First-principles data

## BaMn2O9SeSr2 [#4]
r²SCAN results
magnetic moment per atom: 0.00 μB/atom

## Al8C8La3 [#164]
r²SCAN results
magnetic moment per atom: 0.00 μB/atom

## (151)-oriented Au4Cu2Pd3Sn surface [#65]
learned potential, on a structure that it relaxed and DFT didn't results
ML-potential ΔE_ads(OH) on the ML-relaxed, not DFT-relaxed, structure: 0.37 eV

## Ga2O6Se [#136]
r²SCAN results
rigidity modulus: 113 GPa
Young's modulus E: 290 GPa